mBEEF predicts that a (110)-oriented TiPt$_{2}$Zn$_{2}$ surface [C2/m] (9.8 Å thick film) (remark: doubtful: it includes the strain energy of another functional's geometry) has a surface energy per unit area of 2.0 J m-2.
r2SCAN+SOC predicts that a (100)-oriented BaAg$_{2}$Bi$_{2}$ surface [P4/nmm] (9.9 Å thick film) (remark: doubtful: it includes the strain energy of another functional's geometry) has a surface energy per unit area of 0.5 J m-2.
DFT (r2SCAN) predicts that a (110)-oriented CaRhN surface [P4/mmm] (12.6 Å thick film) has a surface energy per unit area of 0.8 J m-2.
DFT (r2SCAN) gives the (10-10) surface of SrIn5 [P6/mmm] (17.9 Å film) a surface energy per unit area of 0.6 J m-2.
rVV10 gives a (11$\bar{2}$0)-oriented Ni$_{2}$AuInSb surface [P3m1] (8.5 Å thick film) (remark: doubtful: it includes the strain energy of another functional's geometry) a surface energy per unit area of 1.0 J m-2.
HISS predicts that a (10$\bar{1}$0)-oriented MgZn$_{5}$Se$_{4}$Te$_{2}$ surface [P31m] (12.4 Å thick film) (remark: doubtful: it includes the strain energy of another functional's geometry) has a surface energy per unit area of 0.3 J m-2.
hybrid DFT (HSE06) predicts that a (110)-oriented MgNi$_{2}$Al surface [Fm$\bar{3}$m] (4.1 Å thick film) (remark: doubtful: it includes the strain energy of another functional's geometry) has a surface energy per unit area of 1.3 J m-2.
PET-OMat-S (machine-learned potential) gives the (110) surface of Mg2Cr2O7 [C2/m] (14.8 Å film) a surface energy per unit area of 0.3 J m-2.
optB88-vdW gives a (110)-oriented NbRu$_{5}$Si$_{4}$ surface [P4/mmm] (8.2 Å thick film) (remark: doubtful: it includes the strain energy of another functional's geometry) a surface energy per unit area of 2.0 J m-2.
DFT (PBEsol) gives a (10$\bar{1}$1)-oriented LaZn$_{2}$As$_{2}$ surface [P$\bar{3}$m1] (9.7 Å thick film) a surface energy per unit area of 0.6 J m-2.
PET-OMAD-S (machine-learned potential) gives a (110)-oriented Y$_{3}$AgZn$_{2}$ surface [P4/mmm] (7.5 Å thick film) a surface energy per unit area of 1.0 J m-2.
MACE-MPA-0 (machine-learned potential) predicts that the (100) surface of YScAs [P4/nmm] (8.1 Å film) has a surface energy per unit area of 1.0 J m-2.
DFT (LDA) predicts that the (100) surface of SnGe2Se2Te [Cmc21] (8.7 Å film) (remark: doubtful: it includes the strain energy of another functional's geometry) has a surface energy per unit area of 0.2 J m-2.
hybrid DFT (HSE06) gives the (001) surface of Ra2AuO3 [Immm] (20.1 Å film) (remark: doubtful: it includes the strain energy of another functional's geometry) a surface energy per unit area of 0.5 J m-2.
PET-MAD-S 1.6 (machine-learned potential) gives a (10$\bar{1}$0)-oriented ZrTaAlC surface [P6$_{3}$mc] (5.5 Å thick film) a surface energy per unit area of 2.5 J m-2.
hybrid DFT (HSE06) gives the (100) surface of Sc2HfGe2 [P4/mbm] (14.2 Å film) (remark: doubtful: it includes the strain energy of another functional's geometry) a surface energy per unit area of 2.0 J m-2.
SCAN+rVV10 gives the (001) surface of BaPd4Ge4 [I4/m] (9.5 Å film) (remark: doubtful: it includes the strain energy of another functional's geometry) a surface energy per unit area of 0.9 J m-2.
MACE-MPA-0 (machine-learned potential) predicts that a (110)-oriented Pt$_{3}$Zn$_{2}$ surface [P4/mmm] (7.9 Å thick film) has a surface energy per unit area of 1.5 J m-2.
DFT (PBEsol) gives a (100)-oriented BaMg$_{2}$AgGa surface [I4mm] (4.7 Å thick film) a surface energy per unit area of 0.8 J m-2.
hybrid DFT (HSE06) gives a (010)-oriented BaMgO$_{2}$ surface [Pnma] (6.9 Å thick film) (remark: doubtful: it includes the strain energy of another functional's geometry) a surface energy per unit area of 0.7 J m-2.
hybrid DFT (HSE06) gives a (010)-oriented Pd$_{4}$AuIn surface [C2/m] (3.9 Å thick film) (remark: doubtful: it includes the strain energy of another functional's geometry) a surface energy per unit area of 1.4 J m-2.
DFT (PBEsol) gives a (110)-oriented La$_{3}$ScZn$_{4}$ surface [P4/mmm] (4.9 Å thick film) a surface energy per unit area of 1.0 J m-2.
PBEsol+D3(BJ) gives a (100)-oriented tetragonal potassium tetrahydroborate surface (11.6 Å thick film) (remark: doubtful: it includes the strain energy of another functional's geometry) a surface energy per unit area of 0.4 J m-2.
hybrid DFT (HSE06) predicts that a (10$\bar{1}$1)-oriented Ir$_{3}$Rh$_{3}$Pt surface [R$\bar{3}$] (11.2 Å thick film) (remark: doubtful: it includes the strain energy of another functional's geometry) has a surface energy per unit area of 2.8 J m-2.